[r2SCAN] interstitial F in amorphous In-Ga-Zn oxide (In:Ga:Zn = 4:2:3), charge -1, as a fluoride ion, with F bonded to Zn at 2.00 Å, In at 2.24 Å, In at 2.25 Å (remark: a learned potential made the glass): harmonic frequency of the defect's highest localized mode with the host clamped = 395 cm^-1, q_Bader of that F = -0.79 e
[r2SCAN] O-site F in amorphous In-Ga mixed oxide ([In]:[Ga] = 1:5), charge -1, as a fluoride ion, with two electrons trapped near it, with F bonded to Ga at 1.85 Å, In at 2.23 Å (remark: a learned potential made the glass; the ion has left its site, so it's more like an interstitial near a neutral vacancy): harmonic frequency of the defect's highest localized mode with the host clamped = 486 cm^-1, q_Bader of that F = -0.78 e
[r2SCAN] substitutional nitrogen impurity (N_O) in amorphous In-Ga-Zn-O of composition In:Ga:Zn = 2:1:1, charge -1, as a nitride ion, with N bonded to In at 2.09 Å, In at 2.11 Å, In at 2.14 Å, In at 2.28 Å (remark: a learned potential made the glass): harmonic frequency of the defect's highest localized mode with the host clamped = 647 cm^-1, q_Bader of that N = -1.51 e
[r2SCAN] interstitial F in amorphous In-Ga-Zn oxide (In:Ga:Zn = 2:2:1), charge -1, as a fluoride ion, with F bonded to In at 2.13 Å, In at 2.14 Å (remark: a learned potential made the glass): harmonic frequency of the defect's highest localized mode with the host clamped = 438 cm^-1, q_Bader of that F = -0.80 e
[r2SCAN] O-site N dopant in low-density a-InGaZnO4 (4.75 g/cc), charge -1, as a nitride ion, with N bonded to Ga at 1.82 Å, In at 2.06 Å, In at 2.09 Å (remark: a learned potential made the glass): harmonic frequency of the defect's highest localized mode with the host clamped = 758 cm^-1, q_Bader of that N = -1.60 e
[r2SCAN] O-site Cl in amorphous In-Zn mixed oxide ([In]:[Zn] = 2:1), charge +1, as a chloride ion, with Cl bonded to Zn at 2.33 Å, Zn at 2.54 Å, In at 2.55 Å, In at 2.64 Å (remark: a learned potential made the glass): harmonic frequency of the defect's highest localized mode with the host clamped = 305 cm^-1, q_Bader of that Cl = -0.66 e
[r2SCAN] N on O's site in amorphous Ga-Zn oxide (Ga:Zn = 5:1), charge -1, as a nitride ion, with N bonded to Ga at 1.79 Å, Ga at 1.85 Å, Ga at 1.86 Å (remark: a learned potential made the glass): harmonic frequency of the defect's highest localized mode with the host clamped = 863 cm^-1, q_Bader of that N = -1.59 e
[r2SCAN] N on O's site in amorphous In-Ga-Zn oxide (In:Ga:Zn = 2:3:1), charge -1, as a nitride ion, with N bonded to Ga at 1.94 Å, In at 2.08 Å, In at 2.15 Å, In at 2.18 Å (remark: a learned potential made the glass): harmonic frequency of the defect's highest localized mode with the host clamped = 738 cm^-1, q_Bader of that N = -1.57 e